Simulation summary

[PBE0-D3(BJ)//ωB97X-D3(BJ)] ligand-exchange pathway from TaCl5 + Ga(CH3)3 to Ta(CH3)Cl4 + Ga(CH3)2Cl in the gas phase (remark: not checked against measurements): enthalpy change from reactants to products at 298 K = -21.3 kJ/mol
[r2SCAN] non-crystalline In–Ga–Zn oxide with [In]:[Ga]:[Zn] = 5:1:3, O atom (bonded to 2 In and 2 Zn; 3.23 Å from the defect) at an O vacancy (charge 0; the missing O was bonded to 1 In, 1 Ga and 1 Zn; nearest metals Ga at 1.4 Å, Zn at 1.6 Å, In at 2.1 Å, Zn at 3.3 Å and Zn at 3.4 Å) (remark: such values missed their lab check; a learned potential made the glass): ¹⁷O QCC (C_Q) = -1.59 MHz, EFG asymmetry parameter η = 0.78
[r2SCAN-D4/SMD//B3LYP-D4 with no outer waters] aqueous conversion of [Mn(H2PO4)(OH)(H2O)4]⁺ (octahedral, quintet, ligand bound by 1 phosphoryl O, protonated at phosphoryl O ×2) to [Mn(HPO4)(H2O)4]⁺ (octahedral, quintet, ligand bound by 2 phosphoryl O, protonated at phosphoryl O), balanced by liquid water; ligand, in any protonation state: phosphate (remark: not checked against measurements): change in standard Gibbs free energy at 25 °C = 8.3 kJ/mol
[r2SCAN] one chlorine atom introduced into the amorphous Ta50Si20N30 structure, in one cell, at the most stable site, with nearby atoms Ta 2.48, Ta 2.48, Ta 2.55, N 2.75, N 2.78, N 2.81, Ta 2.89, Ta 3.04 Å away (remark: a most stable site has a host atom moved to another place, and a lower one may have been missed; a learned potential made the glass): q_Bader(Cl) = -0.74 e, approx. partial volume V_Cl = 9.8 Å³, displacement of the most displaced host atom (N) = 4.28 angstrom
[r2SCAN+rVV10 + harmonic transition-state theory on rescaled rev-vdW-DF2 geometries and vibrations] O penetration into Ru(10-11), 10.6 oxygen adatoms per square nanometer (7 per cell), all left on the surface but the most weakly bound, which moves from its best surface site to its best buried site no deeper than 2.15 Å (remark: not checked against measurements): log10 k (k in s⁻¹) at 200 °C = -15.2, log10 k (k in s⁻¹) at 300 °C = -10.4, log10 k (k in s⁻¹) at 400 °C = -7.0
[r2SCAN on r2SCAN+rVV10 geometries] a free-standing (011) film of 8 cation layers cut from polar orthorhombic (Pca21) HfO2, polar axis c, with 1 × (3 O replaced by 2 N) on each face per 37 Å² cell (remark: not checked against measurements; includes the effect of the field from its faces' net charge; the bare film is only metastable): reaction energy per 3 O replaced by 2 N in the bare film, consuming NH3 and releasing H2O (negative if favorable) = 4.129 eV
[r2SCAN with semicore states] amorphous In-Ga-Zn oxide (In:Ga:Zn = 1:2:1), Zn atom (bonded to 4 O at 1.92 to 2.21 Å), defect-free, quenched sample 8 (remark: such values missed their lab check; a learned potential made the glass): QCC C_Q for Zn-67 = 33.9 MHz
[G0W0@ωB97X-D3(BJ)//ωB97X-D3(BJ)] gaseous HfI(NMe2)3, name: tris(dimethylamido)iodohafnium (remark: not checked against measurements): binding energy of occupied level 7, counted from the highest, with levels of like energy grouped = 13.9 eV, binding energy of occupied level 8, counted from the highest, with levels of like energy grouped = 15.1 eV, binding energy of occupied level 9, counted from the highest, with levels of like energy grouped = 15.5 eV, binding energy of occupied level 10, counted from the highest, with levels of like energy grouped = 15.6 eV, binding energy of occupied level 11, counted from the highest, with levels of like energy grouped = 16.1 eV, binding energy of occupied level 12, counted from the highest, with levels of like energy grouped = 19.8 eV
[DD-PBE0 on HSE06 geometries] h-boron nitride (P63/mmc), nitrogen-aluminum pair (NB–AlB), at the measured lattice, charge -1, spin 1/2, about C1 symmetry, nucleus: N with 3 B at 1.43 to 1.48 Å, 1.48 Å from the atom with the most spin, the lower in isotropic coupling's size of 2 such (remark: this charge is never the stable one; a lower, rearranged state exists): ¹⁴N Fermi contact hyperfine constant = 9.96 MHz, ¹⁴N dipolar HFCC A_dip (A∥ = A_iso + 2A_dip) = 2.19 MHz, e²Qq/h (¹⁴N) = -0.56 MHz, atomic spin population (Voronoi partitioning) = 0.045 electrons
[DD-PBE0 on HSE06 geometries] diamond cubic elemental silicon, substitutional bismuth (BiSi), charge 0, spin 1/2, about Td symmetry, nucleus: Si with 4 Si at 2.36 Å, 3.86 Å from the atom with the most spin, mean of 12 alike (remark: the cell is far too small for this state; the isotropic part lacks core polarization): Si-29 contact hyperfine constant = -0.13 MHz, ²⁹Si dipolar hyperfine coupling T (A∥ = a_iso + 2T) = -0.57 MHz
[r2SCAN+rVV10] SnO2(110) (rutile, fluorinated, F coverage 9.3 nm⁻²), top Sn atom (originally bonded to 5 O and 1 F) carrying 1 NMe3, 1.29 nm² surface cell (remark: a state may be metastable; sensitive to the slab's thickness): net Bader charge on the Sn atom = 2.50 e, sum of the Bader charges of the ligands = 0.30 e, outward atomic displacement of Sn = 0.11 angstrom, minimum Sn-surface bond length = 2.05 angstrom, number of bonds anchoring the tin atom to the surface that remain = 5
[HSE06] free-standing 1T-SnSe2 monolayer with Mg at the Sn site (remark: one charge is never the lowest in HSE06 (negative U); a charge is only barely stable; such values missed their lab check): (-/2-) thermodynamic transition level above the valence band edge = 1.11 eV, (-/2-) thermodynamic transition level below the conduction band edge = 0.41 eV, (-1/-2) charge transition level relative to the vacuum level = -5.47 eV
[PBEsol ΔSCF on HSE06 geometries] monoclinic HfO2(001) on amorphous SiO2, O atom (bonded to 2 Si at 1.62 to 1.65 Å with an angle of 109°; 5.3 Å from the defect's centre; 2.0 Å into the amorphous SiO2 from the interface) at an O vacancy (charge 0; 6.2 Å into the amorphous SiO2 from the interface) in a stack (remark: atoms' shifts narrowly missed their lab check; one small model of the interface): EB(O 1s, with defect) − EB(O 1s, same atom without defect) = -0.02 eV, O 1s core-level shift in the initial-state approximation, with respect to the same atom in the absence of the defect = -0.02 eV, final-state contribution to the O 1s core-level shift relative to the same atom without the defect = 0.00 eV
[HSE06 on r2SCAN geometries] amorphous-phase Ga2O3, Ga atom (bonded to 5 O; 3.33 Å from the defect) at interstitial H (charge +1; as a hydroxyl; nearest metals Ga at 2.4 Å, Ga at 2.4 Å, Ga at 2.8 Å, Ga at 3.0 Å and Ga at 3.3 Å) (remark: such values missed their lab check; a learned potential made the glass): ⁷¹Ga C_Q = 17.6 MHz
[r2SCAN+rVV10] bare GaN(10-10) surface, C atom (bonded to 3 H and O) of intact adsorbed MeOH, surface concentration Γ = 1.01 nm⁻² (remark: at best metastable, as a reacted form is lower): bond distance R(C–H) = 1.09 angstrom, bond distance R(C–O) = 1.45 angstrom, height h above the top non-H atom of the adsorbate-free slab = 2.5 angstrom
[r2SCAN] amorphous In-Ga-Zn oxide (In:Ga:Zn = 3:1:1), Ga atom (bonded to 4 O; 3.20 Å from the defect) at an O vacancy with one H 2.9 Å away (charge -1; as H on metal; the missing O was bonded to 2 In, 1 Ga and 1 Zn; the metals nearest to the vacant site are Ga at 1.4 Å, In at 2.0 Å, In at 2.2 Å, Zn at 2.4 Å and Ga at 3.2 Å) (remark: not checked against measurements; a learned potential made the glass; the structure isn't a minimum in HSE06; it may ionize in a larger cell; metals trap two of the electrons, and in HSE06 such forms are almost never as stable as charge +1; without the cell's charged background, about 0.2 eV higher per unit of positive charge; with the core hole its sign may differ): initial-state Ga 1s core-level binding energy shift relative to the Ga average in the defect-free film = 0.05 eV, Ga 1s BE shift (initial state only, same atom, defective minus pristine) = -0.14 eV
[r2SCAN + T-matrix and Boltzmann transport] ZnInGaO4 (IGZO) (R3m), rhodium incorporated on the indium sublattice (RhIn), 1 × 10²⁰ neutral defects per cm³, ordered configuration, averaged over crystal directions (remark: this method missed its lab check; the real, disordered material conducts heat much less well; probably a little high, from the phonon mesh): drop in κ_lat at T = 300 K = 4.7 %, additional thermal resistivity at 300 K = 2.1 m K/kW
[rev-vdW-DF2] reaction AlF* + H* → Al* + HF* on Al-terminated D023-ZrAl3(110) (remark: this method puts whole depositions too far uphill): reaction energy relative to isolated adsorbed species, without coadsorbate interactions = 1.60 eV
[RPBE on r2SCAN geometries] Hf at an Ni site in a-Ni50Zr50, averaged over sites (remark: the same calculation in r2SCAN missed its lab check; a learned potential made the glass; some hops differ from the host atom's; only 1 site gave a value; sites were chosen for an easy hop of the host's atom): vacancy-hop activation energy relative to Ni self-diffusion (migration barrier difference minus binding energy) = -0.60 eV
[PBEsol ΔSCF on HSE06 geometries] amorphous HfO2 on amorphous InGa3Zn2O8, O atom (bonded to 1 H at 0.97 Å, 1 Zn at 2.02 Å, 1 In at 2.18 Å and 1 Hf at 2.30 Å; bonded to the added H; 0.1 Å into the amorphous InGa3Zn2O8 from the interface) at a Ga vacancy with added H (charge +1; spin moment 1 μB; 1.4 Å into the amorphous InGa3Zn2O8 from the interface) in a stack (remark: atoms' shifts narrowly missed their lab check; one small model of the interface; the mean of any spin-split line; includes a wider rearrangement of the stack; atoms move off their sites; the passivant doesn't stay bonded at the defect): core-level shift (CLS) of O 1s from its mean binding energy inside the pristine (defect-free) amorphous InGa3Zn2O8 = 1.37 eV
[r2SCAN+rVV10//rev-vdW-DF2] reaction SiH2Cl2* → SiH2Cl* + Cl* on Si-terminated CoSi2(111) precovered with 3.4 (EtCp) per nm², surface cell area 1.49 nm² (remark: the same calculation in rev-vdW-DF2 missed its lab check on clean surfaces' barriers; the layer rearranges into a lower form than its reference; the layer has a lower arrangement that the search missed; only an estimate, as no saddle converged): Ea of the reverse step, with the products adsorbed apart as the reference = 1.70 eV
[r2SCAN] amorphous gallium zinc oxide with an atomic Ga:Zn ratio of 1:1, O atom (bonded to 2 Ga and 1 Zn; 3.10 Å from the defect) (the higher in shift of 2 such) at an O vacancy (charge 0; the missing O was bonded to 1 Ga and 3 Zn; nearest metals Zn at 1.4 Å, Zn at 1.8 Å, Zn at 2.1 Å, Ga at 2.2 Å and Ga at 3.5 Å) (remark: not checked against measurements; a learned potential made the glass; with the core hole its sign may differ): initial-state O 1s core-level binding energy shift relative to the O average in the defect-free film = 0.04 eV, O 1s BE shift (initial state only, same atom, defective minus pristine) = -0.14 eV
[harmonic transition-state theory on optB88-vdW//rev-vdW-DF2] *SiH4 + *F → *SiH3 + *HF on C54-TiSi2(111), Si-terminated, with 15.4 F/nm² preadsorbed, surface cell area 1.36 nm² (remark: the same calculation in rev-vdW-DF2 missed its lab check on clean surfaces' barriers; the surface itself rearranges; the layer rearranges into a lower form than its reference; the layer has a lower arrangement that the search missed; may include a further rebuilding of the surface; the products may have a lower form, or attract; a lower path may have been missed; may be too fast, as any rise to the separated fragments isn't counted): log10 of the reverse rate constant in s⁻¹ at 300 °C, per site at unit coverages = 12.5
[r2SCAN + Landauer transport] Σ3 (111)[1-10] symmetric tilt grain boundary of CsCl-structured NiAl with substitutional Co on Ni sites, 1.76 solute atoms/nm² (remark: this method missed its lab check on pure metals' clean boundaries; what a magnetic solute adds depends strongly on the functional; the functionals differ on the solute's moment; may not be converged): spin-resolved specific resistance (spin up) = 1.42 fΩ m², spin-down areal resistance = 1.66 fΩ m²
[ωB97X-D3(BJ)] the product complex of the gas-phase reaction Ti(N(CH3)2)4 + SiH3NHSiH3 → Ti(N(SiH3)2)(N(CH3)2)3 + HN(CH3)2, singlet; second reactant: a molecular model of an imide bridge; surface modeled: silicon nitride: entropy relative to the separated reactants at 298 K and 1 bar = -222.4 J/(mol K), Hirshfeld fragment charge (first reactant) = 0.23 e
[rev-vdW-DF2] CH3 adsorbed on Mo(110) precovered with 1.1 PhMe per nm², 1.75 nm² cell: nearest-neighbour C_ads–Mo_surf distance = 2.30 angstrom, d_max(C-H) within the adsorbate = 1.13 angstrom
[LC-ωPBE-D3(BJ)/SMD//B3LYP-D4 with no outer waters] aqueous conversion of [In(C6H6O7)(H2O)4]⁺ (pentagonal bipyramidal, singlet, ligand bound by 1 alcohol OH and 2 carboxyl O, protonated at carboxyl O and coordinated alcohol O) to [In(C6H6O7)(H2O)4]⁺ (octahedral, singlet, ligand bound by 1 alcohol O and 1 carboxyl O, protonated at carboxyl O ×2), ligand, in any protonation state: citrate (remark: not checked against measurements): change in standard Gibbs free energy at 25 °C = -18.2 kJ/mol
[harmonic transition-state theory on rev-vdW-DF2] the reaction Rh(CH2CHCH2)3* → Rh(CH2CHCH2)2(CH2CHCH)* + H* on Rh(211) precovered with 11.2 H per nm², 1.78 nm² cell (remark: this method missed its lab check on clean surfaces' barriers; only an estimate, as no saddle converged; may be too fast, as any rise to the separated fragments isn't counted): log10(k1/s⁻¹), forward step, T = 200 °C = 12.4, log10(k1/s⁻¹), forward step, T = 300 °C = 12.6, log10(k1/s⁻¹), forward step, T = 400 °C = 12.8
[LC-ωPBE] a Ga dangling bond (backed by three N) near the interface of Si3N4 on the polar faces of GaN, 0.6 Å into the GaN from interface 1, the Ga face, (0001), of GaN against Si3N4, total charge 0, reaction: Ga• + H2 → Ga-H + H (remark: one path at one site in one model; not checked against measurements): reaction energy from isolated reactants to isolated products = 1.01 eV
[r2SCAN with a full core hole] amorphous In-Zn oxide (In:Zn = 2:1), O atom (neighbours In at 2.09 Å (which has 5 O), In at 2.17 Å (5 O), In at 2.19 Å (6 O), In at 2.35 Å (6 O)), defect-free, quenched sample 7, 1 eV broadening, energy scale calibrated to ZnO's measured peak (remark: not checked against measurements; a learned potential made the glass): O K-edge absorption cross section at the 1st of 3 peaks = 1.21 Mb, O K-edge XAS intensity at the top of peak 2 of 3 (as a cross section) = 0.71 Mb, absolute height of the 3rd of 3 oxygen K-edge absorption peaks = 0.57 Mb
[HSE06 at r2SCAN's lattice] 4H-carborundum, titanium-magnesium pair (TiSi–MgSi), 4H polytype, charge -2, C1 symmetry, local vibrational mode: the 3rd highest of 5, mostly of atoms other than the defect's Mg, in a phonon gap (remark: its lab check passed, but had no case like this): harmonic vibrational frequency = 703 cm-1
[r2SCAN with HSE06 band edges] luzonite Ga3AlAs4 (P-43m), Gd on Ga's site, an ordered alloy: only stable charge state = 0.00 e